Computed values

crystal  space group  case  theory  remark  result
Zr3Fe intermetallic  Cmcm, No. 63  -  DFT (r2SCAN)  -  density of states within about 0.2 eV of the Fermi level 1.101 states/eV per atom
HfCuZn intermetallic  P-62m, No. 189  (10-10)-oriented surface, 5.8 Å film  BLYP  -  density of states within about 0.2 eV of the Fermi level 1.044 states/eV per atom
SrTl3 intermetallic  Pm-3m, No. 221  (1 1 1)-oriented surface, 16.9 Å film  vdW-DF3-opt1  doubtful: the cells may differ in a second way, such as a distortion that only some of them made, so their differences needn't come from the stated change  density of states within about 0.2 eV of the Fermi level 0.669 states/eV per atom
Ti3TaW4 intermetallic  Cmm2, No. 35  -  DFT (r2SCAN)  -  density of states within about 0.2 eV of the Fermi level 1.131 states/eV per atom
niobium selenide Nb5Se4  I4/m, No. 87  (0 0 1)-oriented surface, 3.4 Å film  MS0  -  density of states within about 0.2 eV of the Fermi level 0.553 states/eV per atom
Ti2GaN  R3m  -  DFT (r2SCAN)  -  density of states within about 0.2 eV of the Fermi level 0.444 states/eV per atom; mean Fermi velocity 3.610 10⁵ m/s
BaIrIn2 intermetallic  R3m, No. 160  -  DFT (PBEsol)  -  density of states within about 0.2 eV of the Fermi level 0.590 states/eV per atom; mean Fermi velocity 4.033 10⁵ m/s; shear modulus (Hill average) 22.47 GPa; Young's modulus (Hill average) 59.60 GPa; elastic constant C11 112.6 GPa; elastic constant C12 66.41 GPa
titanium nitride Ti6N5  C2/m, No. 12  (1 1 0)-oriented surface, 4.3 Å film  DFT (r2SCAN)  -  density of states within about 0.2 eV of the Fermi level 0.741 states/eV per atom
Ba2Pt  R-3m  (11-20) surface, 9.0 Å film  DFT (r2SCAN)  -  density of states within about 0.2 eV of the Fermi level 0.587 states/eV per atom
In4SbTe3(1 0 0)  I4/mmm, No. 139  6.1 Å film  r2SCAN+SOC  -  density of states within about 0.2 eV of the Fermi level 0.274 states/eV per atom
gold nickel antimonide AuNiSb  F-43m, No. 216  (1 1 0)-oriented surface, 6.4 Å film  DFT (r2SCAN)  doubtful  density of states within about 0.2 eV of the Fermi level 0.541 states/eV per atom
NiAgCu4 intermetallic  P-3m1, No. 164  (11-20)-oriented surface, 7.8 Å film  vdW-DF-C09  -  density of states within about 0.2 eV of the Fermi level 0.511 states/eV per atom; spin polarisation near the Fermi level -20.80 %; largest spin moment on one atom 0.413 μB
Ta4Ru5Zn intermetallic  P4/mmm, No. 123  (1 1 0)-oriented surface, 8.9 Å film  DFT (r2SCAN)  doubtful  density of states within about 0.2 eV of the Fermi level 0.525 states/eV per atom
YScPd2 intermetallic  P4/mmm, No. 123  -  DFT (r2SCAN)  -  density of states within about 0.2 eV of the Fermi level 0.600 states/eV per atom; mean Fermi velocity 6.216 10⁵ m/s
Mg3Y3Pt2Al intermetallic  P-62m, No. 189  (10-10)-oriented surface, 12.9 Å film  DFT (PBEsol)  doubtful  density of states within about 0.2 eV of the Fermi level 0.774 states/eV per atom
MgYPt2Si2  P-3m1  (11-20) surface, 4.2 Å film  hybrid DFT (HSE06)  -  density of states within about 0.2 eV of the Fermi level 0.452 states/eV per atom
CaAuGa  Imm2  (100) surface, 6.7 Å film  DFT (r2SCAN)  -  density of states within about 0.2 eV of the Fermi level 0.670 states/eV per atom
Ca2PtAu intermetallic  Amm2, No. 38  (0 1 0)-oriented surface, 7.8 Å film  DFT (r2SCAN)  -  density of states within about 0.2 eV of the Fermi level 0.360 states/eV per atom
BaPdP  P63/mmc  (11-20) surface, 10.4 Å film  DFT (PBEsol)  doubtful  density of states within about 0.2 eV of the Fermi level 0.753 states/eV per atom
Hf4RuRh3 intermetallic  I4/mmm, No. 139  (1 0 0)-oriented surface, 9.0 Å film  HISS  -  density of states within about 0.2 eV of the Fermi level 0.416 states/eV per atom
Mn5Ir  P-62m  -  HISS  -  density of states within about 0.2 eV of the Fermi level 0.663 states/eV per atom
NdPt  Cmcm  (100) surface, 5.8 Å film  DFT (PBEsol)  -  density of states within about 0.2 eV of the Fermi level 2.932 states/eV per atom; spin polarisation near the Fermi level 79.50 %; largest spin moment on one atom 3.331 μB
Fe2IrAl3  P4/mmm  (110) surface, 8.2 Å film  HSE03  -  density of states within about 0.2 eV of the Fermi level 0.200 states/eV per atom; spin polarisation near the Fermi level 16.49 %; largest spin moment on one atom 3.002 μB
Bi2Te3-type In2Te3  R-3m  sheet, 1 layer  r2SCAN+D3(BJ)  -  density of states within about 0.2 eV of the Fermi level 0.326 states/eV per atom